First-principles data

amorphous SiO2 carrying 2.1 O-bound trimethylsilyl groups and 2.1 OH on each square nanometer, etch step (*O)3Si(OH) + HF(g) + NH3(g) → (*O)3SiF + H2O(g) + NH3(g) (HF replacing OH, with NH3 as the proton's relay), reaction site: Si, initial bonds to O: 1.60, 1.61, 1.62 and 1.65 Å, bond broken: 1.62 Å, cell area: 1.45 nm² by rev-vdW-DF2//r2SCAN+rVV10 (remark: r2SCAN+rVV10 missed its lab check on barriers; one patch of a glass that a learned potential made; one site of one small amorphous model) -> transition-state energy minus the sum of the isolated reactant energies -0.41 eV, reverse activation energy relative to the adsorbed products 0.86 eV
surface decomposition of MoO2Br2* to MoO2Br* + Br* on the Si termination of Mo5Si3(110) by optB88-vdW//rev-vdW-DF2 (remark: this method puts whole depositions too far uphill) -> ΔE of reaction with adsorbates at infinite separation -0.81 eV
gaseous ZnC7H14O2, the monomer of Zn4(C5H9O2)4(Et)4 (C5H9O2 has SMILES [O-]CC1CCCO1), from the I41/a crystal, 2 f.u. per primitive cell by rev-vdW-DF2 -> μ 3.04 D, lowest harmonic frequency ω_min 41 1/cm
anatase (titania), In on the Ti site by r2SCAN with HSE06 band edges (remark: a charge may not be stable; the host's gap is unsure; the carriers probably lie mostly on the host's atoms; this method missed its lab check) -> (3+/2+) defect level above the top of the valence band 0.66 eV, (3+/2+) defect level below the bottom of the conduction band 2.97 eV, (2+/+) defect level above the top of the valence band 0.75 eV, (2+/+) defect level below the bottom of the conduction band 2.89 eV, (+/0) defect level above the top of the valence band 0.79 eV, (+/0) defect level below the bottom of the conduction band 2.85 eV
adsorbate-free Al (111) facet, F atom (bonded to Al of the surface; one of 2 alike) of reacted MoF6 (split into F4Mo (on Al) and 2 × F (on Al)), θ = 0.91 nm⁻² by r2SCAN on r2SCAN+rVV10 geometries (remark: other products may be lower) -> net Bader charge of the fluorine atom in the ground state -0.88 e, q_Bader(F) with the core hole (hole charge included) -0.07 e, screening electrons gained by the adsorbate with the core hole (Bader count, which overstates charge transfer) 0.34
amorphous CaMgSi2O6, one N2 molecule, at one cell's lowest site, centred 1.94 Å from the nearest atom of the undisturbed glass, closest contact N to Mg 2.33 Å, at rest by r2SCAN+rVV10 (remark: a learned potential made the glass; bonds of the glass change) -> largest harmonic wavenumber of the guest species with the host immobilized 2470 1/cm, 2nd highest guest harmonic frequency in the frozen-host approximation 310 1/cm, 3rd largest harmonic wavenumber of the guest species with the host immobilized 280 1/cm, 4th highest harmonic frequency of the guest (host atoms fixed) 190 1/cm, 5th highest harmonic frequency of the guest (host atoms fixed) 160 1/cm, 6th highest harmonic frequency of the guest (host atoms fixed) 110 1/cm
Ta2N (P-3m1), free-standing 3.92 nm thick (0001) film, 24 atomic layers, both faces Ta-terminated and cut 1.26 Å above the next N layer, 300 K, current along [11-20] by RPBE on rescaled r2SCAN geometries (remark: not checked against measurements) -> ballistic conductance per unit width G/W 26.1 G₀/nm, ballistic conductance normalised to cross-sectional area 0.512 ×10¹⁵ S/m², (G_bal/A)/(G_bal/A)_bulk 0.753, ratio of electrical conductivity to that of the bulk for a common constant relaxation time 0.599
AlAs(110) (clean surface), reaction Zn (adatom) + Al (top layer) → Zn (top layer) + Al (adatom) (incorporation of an adatom), in-plane supercell area of 1.36 nm² by RPBE//r2SCAN+rVV10 (remark: not checked against measurements) -> incorporation energy (negative = favorable) 0.22 eV
individual titanium atom on otherwise adsorbate-free NiSi(010) (Pnma indexing, smallest lattice constant b) by RPBE (remark: the same calculation in r2SCAN+rVV10 missed its lab check on metal adatoms; the adatom is metastable, as it's lower once it enters or rearranges the surface; probably depends on the cell's size; the thin slab distorts; the surface is metastable, as it has a lower form) -> adsorption energy relative to the free atom (negative = bound) -5.346 eV
Si0.5Ge0.5(100), with OH on each dimer's Si and H on its Ge, on alternate sides of the row, etch step (*Ge)2(*GeH)Si(OH) + H2O(g) + H2O(g) → (*Ge)(*GeH)Si(OH)2 + *GeH + H2O(g) (H2O breaking the Si-Ge back bond, with a second H2O as the proton's relay), at the Si that starts bonded to O at 1.66, Ge at 2.39, Ge at 2.39 and Ge at 2.46 Å, whose 2.39 Å bond breaks, 1.22 nm² cell by HSE06-D3(BJ)//r2SCAN+rVV10 (remark: its k-points omit Γ, so the gap may be too wide; one random arrangement of the alloy) -> vacuum-aligned lowest unoccupied level of the product slab, free of gaseous products -2.88 eV
In-Ga-Zn oxide (amorphous, 4:1:1 metal atomic ratio), In atom (neighbours O at 2.03, 2.09, 2.10, 2.20 and 2.27 Å; nearest metal Zn at 3.08 Å; 2.49 Å from the defect) at interstitial H (charge +1; as a hydroxyl; nearest metals In at 2.5 Å, In at 2.5 Å, In at 2.8 Å, In at 3.0 Å and In at 3.3 Å) by LAK on r2SCAN geometries (remark: such values missed their lab check, which had only other elements; a learned potential made the glass) -> ¹¹⁵In quadrupolar coupling constant C_Q -204 MHz, asymmetry η_Q of the quadrupole coupling tensor 0.57
amorphous oxide of In and Ga in the atomic ratio 3:1, O atom (bonded to 3 In; to 4 In without the defect; 3.24 Å from the defect) at an O vacancy with one H 3.6 Å away (charge -1; as H on metal; the missing O was bonded to 3 In and 1 Ga; the metals nearest to the vacant site are Ga at 1.3 Å, In at 1.7 Å, In at 2.6 Å, In at 2.6 Å and In at 3.7 Å) by HSE06 on r2SCAN geometries (remark: such values missed their lab check; a learned potential made the glass; metals trap two of the electrons, and in HSE06 such forms are almost never as stable as charge +1) -> ¹⁷O NMR quadrupolar coupling parameter C_Q 5.72 MHz
In-Ga-Zn oxide (amorphous, 2:1:3 metal atomic ratio), O atom (neighbours Zn at 2.04 Å (which has 5 O), In at 2.07 Å (4 O), In at 2.12 Å (5 O), Zn at 2.14 Å (5 O); 2.73 Å from the defect) at an O vacancy (charge 0; the missing O was bonded to 2 In and 1 Zn; nearest metals In at 1.7 Å, In at 2.2 Å, Zn at 2.4 Å, In at 3.0 Å and In at 3.1 Å) by DFT (r2SCAN) (remark: such values missed their lab check; a learned potential made the glass; the sign means little, as η is near 1) -> ¹⁷O NMR quadrupolar coupling parameter C_Q 3.48 MHz, asymmetry η_Q of the quadrupole coupling tensor 1
GaN(0001), with three F for every four top Ga atoms, recoil ejection of F from the surface, kick along the outward normal to the F atom, which has 1 F-Ga bond to the surface and is outermost, 1.05 nm² cell at 0 K by DFT (r2SCAN) (remark: on a coarse k-mesh that may miss the band edges) -> calculated pre-recoil slab bandgap 2.51 eV
monoclinic hafnium dioxide (P2_1/c, no. 14), Sc–C complex (Sc_Hf–C_O), ground-state configuration in each charge state by DD-r2SCAN (remark: not checked against measurements) -> relaxation volume in charge state +2 with the Fermi level at the valence band maximum -3.6 Å³, relaxation volume (charge state +2, electron reservoir at the CBM) -1.1 Å³
the reaction AlH3(N(CH3)3)* → AlH2(N(CH3)3)* + H* on Ru(0001) precovered with 9.8 O per nm², 1.02 nm² cell by harmonic transition-state theory on rev-vdW-DF2 (remark: this method missed its lab check on clean surfaces' barriers; the layer rearranges into a higher form than its reference, and a lower one may exist; any barrier to entering the layer is left out; may be too fast, as any rise to the separated fragments isn't counted) -> log₁₀ of the reaction probability per gas-surface collision at 300 °C, without blocking by the layer 0.0